compound; case; method; remark; lower principal strain of the electrode to fit the film (positive if tensile) [%]; higher principal strain of the electrode to fit the film (positive if tensile) [%]
short-circuited Pt(110)/HfO2(001)/Pt(110) capacitor with a monoclinic (P21/c) film; 8 cation planes thick, polar-phase lattice imposed, twofold axis a aligned with the polar phase's long axis, fcc platinum strained to the film, atomically sharp single-domain model; r²SCAN+rVV10; not checked against measurements; -6.2; -4.5
a shorted capacitor of tetragonal (P4mm) PbZr0.5Ti0.5O3 (001) between Pd(001) electrodes; 17 cation planes thick, ending in (Zr,Ti)O2, ordered alloy, fcc Pd strained to fit the film, abrupt single-domain model; r²SCAN+rVV10; not checked against measurements; 2.3; 2.3
MFM capacitor at V = 0 (film: Pca21 ZrO2 (111), both electrodes: Co (0001)); 6 cation layers thick, hcp Co strained to match the film, abrupt interfaces, single domain, polarization relative to cubic fluorite; r²SCAN+rVV10; not checked against measurements; -3.1; -0.5
polar tetragonal (P4mm) PbZr0.5Ti0.5O3(001) slab between the (001) faces of two short-circuited platinum electrodes; 16 cation planes thick, ending in (Zr,Ti)O2 below and PbO above, ordered alloy, fcc Pt strained to fit the film, abrupt single-domain model; r²SCAN+rVV10; not checked against measurements; 1.3; 1.3